Sr$_2$ZrSnO$_6$ (space group P2$_1$/c, #14) / r2SCAN / average electron effective mass 0.61 m0
Cs3Ce2US6 (space group C2/m, #12) / r2SCAN+rVV10 / average electron effective mass 0.56 m0
Li$_2$PHSe$_4$ (space group Pmn2$_1$, #31) / r2SCAN / average electron effective mass 0.74 m0
Li2Tl2Se3S (space group C2) / r2SCAN+rVV10 / average electron effective mass 0.25 m0
BaSnBr$_6$ (space group C2/m, #12) / r2SCAN+rVV10 / average electron effective mass 0.28 m0
CsAlSiO4 (space group Pna21) / r2SCAN / average electron effective mass 0.44 m0
CsNaCoBr$_4$ (space group P2$_1$/m, #11) / r2SCAN+U+rVV10 / average electron effective mass 44.00 m0
KCoIrS$_3$ (space group P2$_1$/m, #11) / r2SCAN / average electron effective mass 12.00 m0
monazite-type strontium selenate / r2SCAN / average electron effective mass 0.56 m0
Fr2PbCl6 (space group Fm-3m) / r2SCAN+rVV10 / average electron effective mass 0.55 m0
C$_{19}$H$_{16}$BrNO (space group P2$_1$, #4) / r2SCAN+rVV10 / average electron effective mass 4.80 m0
CeNpS$_4$ (space group P4/mmm, #123) / r2SCAN / average electron effective mass 16.00 m0
CdSbAt (space group P21/m) / r2SCAN+rVV10 / average electron effective mass 0.16 m0
Tl$_3$PmAc$_2$S$_6$ (space group C2/m, #12) / r2SCAN+rVV10 / average electron effective mass 1.10 m0
K$_4$MgCl$_6$ (space group R-3c, #167) / r2SCAN+rVV10 / average electron effective mass 0.45 m0
Ba$_5$Al$_2$As$_6$ (space group Pbam, #55) / r2SCAN+rVV10 / average electron effective mass 0.42 m0
C7H10AgN3O3 (space group P-1, No. 2) / r2SCAN+rVV10 / average electron effective mass 6.10 m0
wadeite-type Rb$_2$TiSi$_3$O$_9$ / r2SCAN / average electron effective mass 5.10 m0
C$_{20}$H$_{32}$Cl$_9$In$_3$P$_4$ (space group P1, #1) / r2SCAN+rVV10 / average electron effective mass 5.30 m0
La$_2$NHTe (space group I-4m2, #119) / r2SCAN / average electron effective mass 0.57 m0
Ba3(PO4)2 (space group P21/c) / r2SCAN / average electron effective mass 0.59 m0
C$_{14}$H$_{18}$Ag$_2$I$_4$N$_2$ (space group P-1, #2) / r2SCAN+rVV10 / average electron effective mass 4.20 m0
C4H6CdClN2O4P (space group P-1, No. 2) / r2SCAN+rVV10 / average electron effective mass 13.00 m0
LiTlAgCl3 (space group P21/m, #11) / r2SCAN+rVV10 / average electron effective mass 1.10 m0